Calculated properties

With PBE+D3, we obtain for the (10-10) surface of AuCuSn2 [P-3m1] (14.7 Å film) an electron work function of 4.2 eV.
With optB86b-vdW, we obtain for a (001)-oriented film of CuZr2 (ca. 11 Å thick, outermost zirconium exchanged for titanium) an electron work function of 4.0 eV.